## Ar at the Cu(111)/β-Si3N4(0001) coincidence interface, energetically preferred site, 0.50 nm² of interface per solute atom, 9:1 surface cells matched at 0°, mismatch strain of -0.3% and -0.3% taken up by Si3N4
DFT-r2SCAN results
remark: an idealized interface, with no sites tried inside the Si3N4
smallest Ar-Cu spacing around the Ar solute: 2.45 Å
smallest Ar-N spacing around the Ar solute: 2.77 Å
smallest Ar-Si spacing around the Ar solute: 3.10 Å
atoms-in-molecules (AIM) charge of the Ar solute atom: -0.10 e
site volume of the Ar solute from Voronoi tessellation: 16.5 Å^3